- (0001) surface of β-Si3N4 bearing 6.0 NH2 and 6.0 NH per nm², with 4.0 NH2 per nm² replaced by Cl, one impact of a neutral 25 eV Ar atom, 0° off-normal, 0 K slab, initial line of flight 1.45 Å from Cl (0.3 Å above z = 0) and 1.65 Å from H (0.8 Å below), depth z positive into the slab from the outermost host atom: r2SCAN molecular dynamics (remark: one trajectory, not a mean) projectile nearest-neighbour distance after 1.2 fs 3.67 Å, projectile nearest-neighbour distance after 7.1 fs 3.09 Å, projectile nearest-neighbour distance after 13 fs 2.54 Å, projectile nearest-neighbour distance after 19 fs 2.11 Å, projectile nearest-neighbour distance after 26.7 fs 1.99 Å, projectile nearest-neighbour distance after 33.9 fs 1.90 Å
- initially bare monoclinic HfO2(-111), after adding 10.7 HCl per nm², one impact of a neutral 25 eV Ar atom, normally incident, aimed 1.65 Å from Cl at depth 1.4 Å and 0.67 Å from H at depth 4.0 Å, substrate temperature 0 K, depths relative to the highest substrate atom, negative above it: r2SCAN molecular dynamics (remark: one trajectory, not a mean) projectile nearest-neighbour distance after 36.9 fs 2.86 Å, projectile nearest-neighbour distance after 42.9 fs 2.45 Å, projectile nearest-neighbour distance after 79.1 fs 1.85 Å, projectile nearest-neighbour distance after 183.7 fs 1.98 Å, projectile nearest-neighbour distance after 365.9 fs 2.92 Å, projectile nearest-neighbour distance after 504 fs 3.68 Å